* the reactant complex of the gas-phase protolysis Hf(N(CH3)2)3Cp + HCOOH → Hf(N(CH3)2)3(HCOO) + CpH, singlet: ωB97X-D3(BJ) entropy at 298 K and 1 bar relative to the separated reactants -180.5 J/(mol K), N-H distance (additional bond between the two reactants) 1.53 Å, N-H Mayer bond order (additional bond between the two reactants) 0.22, total Hirshfeld charge on the first reactant's atoms 0.16 e